Calculated properties

| formula | space group | system | theory | remark | result |
|---|---|---|---|---|---|
| Cs2NaFeBr6 | #139 | - | DFT (PBEsol) | not the ground state | maximum site-projected spin moment 3.839 μB |
| VNi2Ga | #123 | (110) face, thickness t = 7.4 Å | DFT (r2SCAN) | - | N(E) within ~0.2 eV of E_F 0.760 states/eV per atom |
| Fe2Pd5Au | #55 | neutral antisite Pd on the Au sublattice, 32-atom cell, chemical potentials of the pure elements | DFT (PBEsol) | - | energy of formation -0.11 eV |
| Y3Sc4N7 | #166 | neutral antisite Sc on the Y sublattice (site 2 of 2), 42-atom cell, chemical potentials of the pure elements | MACE-MPA-0+D3(BJ) (machine-learned potential) | - | energy of formation -0.49 eV |
| WPtNi | #107 | (110) face, thickness t = 9.6 Å | DFT (r2SCAN) | - | N(E) within ~0.2 eV of E_F 0.889 states/eV per atom |
| Al2TeSe4 | #87 | - | MGGAC | - | effective mass of electrons 0.74 m_e |
| Cu4CoSn2S7 | C2 | - | DFT (r2SCAN) | not the ground state | ρ 4.685 g/cm3; mean nearest-neighbor separation 2.305 Å; lattice parameter a 12.04 Å; length of lattice vector b 5.397 Å; unit-cell parameter c 8.542 Å; conventional unit cell angle β 98.15 degrees |
| SnPb2Ge2Si | #8 | - | r2SCAN+rVV10 | doubtful: it includes the strain energy of another functional's geometry | formation energy from the elements 0.24 eV per atom |
| Y3PtIn3Sn2 | #189 | (10-10) face, thickness t = 13.0 Å | DFT (PBEsol) | - | specific surface energy 0.79 J/m2 |
| LiMoOsAl | #216 | - | MACE-MPA-0 (machine-learned potential) | - | wavenumber of the lowest-lying optical phonon at the Brillouin zone centre (negative if imaginary) 142.2 cm-1 |
| Ta3Al2C | #213 | (001) face, thickness t = 7.0 Å | MS1 | - | workfunction 3.97 eV |
| MoRh2 | #62 | - | hybrid DFT (HSE06) | - | N(E) within ~0.4 eV of E_F 0.479 states/eV per atom |
| LaYRuCu | #216 | (110) face, thickness t = 9.8 Å | hybrid DFT (HSE06) | doubtful | N(E) within ~0.2 eV of E_F 0.595 states/eV per atom |
| Sr3InO | #221 | neutral vacant O site, 40 atoms per supercell | DFT (r2SCAN) | - | N(E) within ~0.4 eV of E_F 0.659 states/eV per atom |
| Zn4Ga5Al2 | #12 | (100) face, thickness t = 10.4 Å | optB86b-vdW | - | calculated band-gap energy 0.00 eV |
| LiTiTe2 | #164 | - | DFT (r2SCAN) | - | N(E) within ~0.2 eV of E_F 0.470 states/eV per atom; mean Fermi velocity ⟨v_F⟩ 1.576 10⁵ m/s; spin polarization near the Fermi level 97.86 %; maximum site-projected spin moment 0.995 μB |